## NiPtCo6 (P4/nmm), on the lattice of NiPtCu6
r2SCAN results
magnetic moment: 1.60 μB/atom

## monoclinic manganese oxide (MnO) (#8), under 8 GPa
N12 results
magnetic moment: 0.00 μB/atom

## orthorhombic manganese sulfide (MnS2) (#42)
r2SCAN+D3(BJ) results
magnetic moment: 1.00 μB/atom

## Cr3AgSe8 (C2/m)
r2SCAN results
magnetic moment: 0.31 μB/atom

## tetragonal manganese copper arsenide (MnCu5As) (#123), under 20 GPa
r2SCAN results
magnetic moment: 0.61 μB/atom

## L10 NiPt (P4/mmm), +1.5% shear strain between [001] and [100]
LDA (VWN) results
magnetic moment: 0.44 μB/atom
experiment: unstrained NiPt (disordered, Fm-3m): saturation moment per atom 0.25 μB (disordered, vibrating sample magnetometer)

## cubic manganese cobalt germanide (MnCo2Ge) (#225), -1.6% equibiaxial strain in (001)
r2SCAN results
magnetic moment: 1.25 μB/atom
experiment: unstrained MnCo2Ge (Heusler, Fm-3m): saturation moment per atom 1.23 μB

## monoclinic CaFeOTe (#11), -2% equibiaxial strain in (001)
PBEsol+SOC results
magnetic moment: 0.00 μB/atom

## rhombohedral hafnium titanium chromium nitride (HfTi2Cr2N5) (#160)
PBEsol results
magnetic moment: 0.48 μB/atom

## trigonal BaMoAsO6 (#149)
OFR2 results
magnetic moment: 0.11 μB/atom

## tetragonal HfTiMoCo intermetallic (#99)
TASK results
remark: doubtful
magnetic moment: 0.12 μB/atom

## Mn2Zr2CSi2 (I4/mmm)
LDA results
magnetic moment: 0.21 μB/atom